Computed values

formula & space group & case & functional & remark & result & measured \\
\hline
MoCo3Ni4 & I4/mmm & (100) surface, 5.2 Å film & PBEsol & - & net moment 0.66 μB/atom & - \\
Pt2In3 & P-3m1 & Mo substituting for In (6-fold site), 1 in 18 & MACE-MPA-0 (machine-learned potential) & - & substitution energy 2.09 eV & - \\
tetragonal ordered InAs0.5Sb0.5 & P4/nmm & (100)-oriented surface, 5.7-Å-thick slab & r2SCAN & doubtful: it includes the strain energy of another functional's geometry & surface energy 0.28 J/m2 & - \\
ZrIn3 & I4/mmm & (100) surface, 6.3 Å film & r²SCAN+SOC & - & computed band gap 0.00 eV & - \\
trigonal ordered Hf0.5Zr0.5SnSe4 & P3m1 & P_Se center (site 7 of 8), site fraction 1/32 & r²SCAN+D3(BJ) & - & lattice constant a 3.796 Å; lattice constant c 24.53 Å; mean distance from the doped site to its 3 nearest neighbours 2.550 Å; change in volume per atom -1.298 % & - \\
YNi2B2C & I4/mmm & - & MACE-MPA-0 (machine-learned potential) & - & energy of formation -0.54 eV/atom & - \\
trigonal VMo3Ga2C2 & P3m1 & - & PBEsol & - & lowest optical phonon at the zone centre (negative if imaginary) 85.82 cm⁻¹ & - \\
tetragonal Cs2BrClF2 & I4mm & Vac_Cs[0] center (site 1 of 2), supercell size: 30 atoms & r2SCAN & - & mean outward shift of the defect site's first shell of neighbours 0.215 Å; largest shift of a host atom 0.269 Å & - \\
tetragonal Ga5AlSn & P4/mmm & Pb_Sn center, site fraction 1/4 & HSE06 & - & density of states within about 0.4 eV of the Fermi level 0.329 states/eV per atom & - \\
orthorhombic Co6CuAg2Al6 & Fmmm & - & PBEsol & - & density 6.947 g/cm³; mean distance to the nearest neighbour 2.483 Å; lattice constant a 3.972 Å; lattice constant b 11.92 Å; lattice constant c 16.05 Å; mean distance from Cu to its 14 nearest neighbours 2.832 Å & - \\
tetragonal CoAgCu3 & I4mm & - & r2SCAN & - & density of states within about 0.4 eV of the Fermi level 0.536 states/eV per atom; spin polarisation near the Fermi level -52.72 %; largest spin moment on one atom 1.885 μB & - \\
V2Ga & - & (110) thin film, thickness: approx. 11 Å & r2SCAN & - & net moment 0.36 μB/atom & - \\
tetragonal ZrCrB & P4/nmm & (001)-oriented surface, 6.7-Å-thick slab & LDA & - & work function 3.90 eV & - \\
monoclinic ordered BiSbSe1.5Te1.5 & P2/m & nanosheet, 1 monolayer & r²SCAN+D3(BJ) & - & cleavage energy 0.33 J/m2 & - \\
monoclinic Hg2Zn4SeTe5 & Cm & Te_Hg[0] center (next to 2 Se and 2 Te), 36-atom supercell, elemental reference states & LAK & doubtful: it includes the strain energy of another functional's geometry & defect formation energy 1.62 eV & - \\
monoclinic Ag8Cu & C2/m & (001)-oriented surface, 10.7-Å-thick slab & WC & - & surface energy 1.30 J/m2 & - \\
monoclinic Sr5Ga2 & C2/c & (001)-oriented surface, 8.1-Å-thick slab & LDA & - & density of states within about 0.2 eV of the Fermi level 1.176 states/eV per atom & - \\
CaCl2 & - & (101) film, about 14 Å thick, with F for the outermost Cl & PBEsol & - & electron affinity 1.13 eV & - \\
LaScCo2GeSi & Imm2 & - & LDA & doubtful: it includes the strain energy of another functional's geometry & energy of mixing from La2Co2GeSi and Sc2Co2GeSi in the P4mm structure 47.73 meV/atom & - \\
trigonal CaMg2S3 & P-3m1 & Mg_i[0] center, supercell size: 24 atoms & PBEsol+U & doubtful: the moment doesn't fit the electron count, so bands are partly filled on this k-mesh & net spin moment of the cell 1.555 μB; largest spin moment on one atom 0.107 μB & - \\
orthorhombic NbCo5 & Cmmm & - & PBEsol & - & lowest optical phonon at the zone centre (negative if imaginary) 150.3 cm⁻¹ & - \\
Sc2Se3 & Fddd & - & HSE06 & - & computed band gap 1.46 eV & band gap 2.13 eV \\
monoclinic CsNaHgTe2 & C2/m & Vac_Na[0] center, 30-atom supercell, elemental reference states & PBEsol & - & defect formation energy 2.48 eV & - \\
trigonal Zr3Se2Te4 & P-3m1 & Ta_Zr center (next to 6 Te), site fraction 1/12 & r²SCAN+D3(BJ) & - & density of states within about 0.4 eV of the Fermi level 0.302 states/eV per atom & - \\